Q: What does GGA-PBEsol give for half-Heusler PtTiGe (F4̄3m) (under biaxial strain of +1.5% in the (110) plane)?
A: The calculated lowest direct bandgap is 1.609 eV.

Q: What does GGA-PBEsol give for Na2LiTlI4 (Cmmm) (-1% biaxial strain in the (010) plane)?
A: The energy relative to the unstrained structure is 0.989 meV atom⁻¹ and the mean biaxial stress (tension positive) is -0.459 GPa.